Calculated properties

- Mg5YAg6 (space group P2/m), (001) surface, 21.3 Å film: OFR2 mean density of states in a window of roughly ±0.2 eV centred on E$_{F}$ 0.391 states/eV per atom
- AtBr$_{3}$ (space group Cmc2$_{1}$): SCAN+rVV10 mean atomic volume 34.9 Å³/atom
- Pd$_{7}$Fe (space group Fm$\bar{3}$m), neutral V$_{\mathrm{Fe}}$ center, supercell size: 32 atoms: PBEsol mean density of states in a window of roughly ±0.4 eV centred on E$_{F}$ 1.275 states/eV per atom, spin polarization near E$_{F}$ -24.55 %, net spin magnetic moment per cell 19.45 Bohr magnetons, maximum atom-resolved spin moment 3.426 Bohr magnetons
- orthorhombic InAgSe$_{2}$: HSEsol theoretical band gap 0.96 eV [experiment: InAgSe2 (I-42d): band gap = 1.2 eV]
- V$_{2}$Y$_{2}$O$_{7}$ (space group Fd$\bar{3}$m), Mg$_{\mathrm{V}}$ center, sublattice concentration 1/8: HSE06 (remark: doubtful: the run may have ended in a false, metastable or unconverged electronic or spin state) mean density of states in a window of roughly ±0.4 eV centred on E$_{F}$ 0.075 states/eV per atom, spin polarization near E$_{F}$ 100 %
- Cu$_{3}$NiNb$_{3}$Ti (space group Pmm2): SevenNet-0 (machine-learned potential) (remark: doubtful: it relaxed to a cell whose proportions differ from the given one's by over 8%) mean atomic volume 14.8 Å³/atom
- BaGeAs2 (space group I-42d), (110) surface, 15.8 Å film: N12-SX ionization potential (IP) 3.75 eV
- SnSb$_{2}$Te$_{4}$ (space group R$\bar{3}$m), Cr$_{\mathrm{Sb}}$ center, sublattice concentration 1/8: HSE06 (remark: doubtful: it includes the strain energy of another functional's geometry) substitution energy E$_{sub}$ -0.65 eV
- magnetoplumbite-type Fe$_{12}$SrO$_{19}$, neutral V$_{\mathrm{O}}$ center (site 5 of 5), supercell size: 64 atoms: r2SCAN mean density of states in a window of roughly ±0.4 eV centred on E$_{F}$ 0.320 states/eV per atom, spin polarization near E$_{F}$ -53.33 %, net spin magnetic moment per cell 117.9 Bohr magnetons, maximum atom-resolved spin moment 4.097 Bohr magnetons
- ordered Ge$_{2.5}$Si$_{2.5}$C (space group P1), neutral V$_{\mathrm{Ge}}$ center (site 2 of 5), supercell size: 48 atoms: r2SCAN mean radial shift ⟨Δr⟩ of the defect's first neighbours (negative if inward) -0.201 angstrom, largest displacement magnitude among host-lattice atoms 0.699 angstrom
- Zn$_{3}$Ag$_{4}$ (space group I4/mmm), neutral Ag$_{\mathrm{Zn}}$ center (next to 4 Ag and 8 Zn), 35-atom cell, Zn-rich growth conditions: PBEsol (remark: doubtful) formation enthalpy 0.04 eV
- Ti$_{2}$ZrSiO$_{8}$(010) slab (space group Cmmm), 9.7 Å thin film: SevenNet-l3i5 (machine-learned potential) E$_{surf}$ 0.60 J/m2
- Mg9Si5 (space group P63/m), Zn substituting for Si (site 2 of 3), 1 in 10: r2SCAN lattice constant a 7.155 angstrom, c-axis lattice parameter 12.26 angstrom, average distance from the impurity site to the 7 nearest atoms 2.775 angstrom, relative variation of the volume per atom 0.152 %
- RhFe$_{2}$Cr(100) slab (space group I4/mmm), 5.4 Å thin film: PBEsol (remark: doubtful) E$_{surf}$ 2.89 J/m2
- ZrMoS2Te2 (space group P3m1), neutral S vacancy (next to 3 Mo), 24-atom cell: LDA mean density of states in a window of roughly ±0.4 eV centred on E$_{F}$ 0.599 states/eV per atom
- Ru$_{2}$ErSi$_{2}$(100) slab (space group I4/mmm), 8.3 Å thin film: PBEsol magnetization M 0.51 μ_B/atom
- MnW$_{4}$(100) slab (space group I4/m), 6.9 Å thin film: PBEsol E$_{surf}$ 3.71 J/m2
- Cu$_{2}$AgCa$_{2}$(010) slab (space group C2/c), 11.1 Å thin film: r2SCAN average nearest-neighbor distance 2.667 angstrom, vertical distance between the film's topmost and bottommost nuclei 9.625 angstrom, shortest nearest-neighbor distance 2.392 angstrom
- α′-Ag3In (space group Pm-3m), Ru substituting for Ag, 1 in 24: PBEsol (remark: doubtful) substitution energy E$_{sub}$ 1.10 eV
- Ni$_{2}$CoV$_{2}$Si$_{4}$(11$\bar{2}$0) slab (space group P3m1), 7.5 Å thin film: BLYP mean density of states in a window of roughly ±0.2 eV centred on E$_{F}$ 0.683 states/eV per atom, spin polarization near E$_{F}$ 28.95 %, maximum atom-resolved spin moment 2.768 Bohr magnetons
- Cu$_{11}$Sb$_{3}$ (space group Pm), neutral Sb$_{\mathrm{Cu}}$ center (site 1 of 11), supercell size: 28 atoms: r2SCAN mean radial shift ⟨Δr⟩ of the defect's first neighbours (negative if inward) 0.152 angstrom, largest displacement magnitude among host-lattice atoms 0.370 angstrom
- Nb$_{4}$TaSr$_{2}$O$_{9}$ (space group P4/mmm), Se$_{\mathrm{O}}$ center (next to 2 Ta), sublattice concentration 1/18: MACE-MPA-0 (machine-learned potential) substitution energy E$_{sub}$ 3.69 eV
- In$_{3}$Ag$_{7}$(100) slab (space group C2/m), 14.6 Å thin film: HISS (remark: doubtful) mean density of states in a window of roughly ±0.2 eV centred on E$_{F}$ 0.292 states/eV per atom
- black ZnP$_{2}$, Pd$_{\mathrm{P}}$ center (site 4 of 4), x_Pd = 3.12%: HSE06 (remark: doubtful: a missing or small moment may come from starting with too little spin, or none) theoretical energy separation between the highest filled and lowest empty states 0.000 eV
- PbScIO$_{6}$ (space group P312): DD-r2SCANH theoretical largest spacing between adjacent energy levels near the Fermi level 4.135 eV, theoretical energy separation between the highest filled and lowest empty states 4.135 eV
- RuRh3Co2 (space group P3m1), (11-20) surface, 6.6 Å film: PBEsol mean density of states in a window of roughly ±0.2 eV centred on E$_{F}$ 1.553 states/eV per atom, spin polarization near E$_{F}$ -13.30 %, maximum atom-resolved spin moment 1.948 Bohr magnetons
- PdRb$_{2}$H$_{6}$ (space group Fm$\bar{3}$m), neutral V$_{\mathrm{H}}$ center, supercell size: 36 atoms: r2SCAN+D3(BJ) net spin magnetic moment per cell 1 Bohr magnetons, maximum atom-resolved spin moment 0.191 Bohr magnetons
- SnGe$_{7}$Si$_{4}$ (space group Pm), As$_{\mathrm{Si}}$ center (next to 3 Ge and 1 Si), x_As = 25%: r2SCAN lattice constant a 6.994 angstrom, b lattice parameter 4.077 angstrom, c-axis lattice parameter 9.774 angstrom, average distance from the impurity site to the 4 nearest atoms 2.480 angstrom, relative variation of the volume per atom 2.337 %
- GaMoO$_{4}$(110) slab (space group I4$_{1}$md), 4.6 Å thin film: PBEsol E$_{vac}$ − E$_{F}$ 5.06 eV
- GeBiTe$_{3}$ (space group P$\bar{1}$), neutral V$_{\mathrm{Te}}$ center (6-fold site), supercell size: 30 atoms: rVV10 mean radial shift ⟨Δr⟩ of the defect's first neighbours (negative if inward) 0.050 angstrom, largest displacement magnitude among host-lattice atoms 0.167 angstrom
- ordered In$_{0.75}$Al$_{0.125}$Ga$_{0.125}$Se$_{0.75}$S$_{0.25}$ (space group P1): rev-vdW-DF2 theoretical band gap 0.47 eV
- Pd$_{4}$Hf$_{3}$Mg (space group P4/mmm), neutral V$_{\mathrm{Pd}}$ center, supercell size: 32 atoms: r2SCAN mean density of states in a window of roughly ±0.4 eV centred on E$_{F}$ 0.765 states/eV per atom